Simulation summary

formula & system & method & remark & E_rel (Mo site, MoSi2 atomic layer 2, main interface site = 0) [eV] & substitutional impurity energy on the molybdenum site in the bulk region of MoSi2, referenced to the principal interface site [eV] \\
\hline
MoSi2(110) film on Si(001) substrate, W on the Mo site at the interface & 1.12×10¹⁴ per cm² & HSE06 & an idealized interface; the same calculation in r2SCAN failed its lab check & -0.01 & 0.04 \\